Simulation summary

La3Ru2Pb3 (C2/m) was studied in r2SCAN, where its average volume per atom equals 27.0 A^3/atom. CdYCsCl6 (P312) was studied in PET-OMAD-S (machine-learned potential), where its average volume per atom equals 34.2 A^3/atom.